Simulation summary

Formula; System; Theory; d(Cu–O) of the new bond in the product [Å]
Cu2O(100) surface bearing 5.6 bridging OH groups per nm², representing the native oxide of copper; reaction OH* + Hacac → acac* + H2O (Hacac = acetylacetone (enol)), slab cell with a surface area of 1.43 nm²; r2SCAN+rVV10; 1.91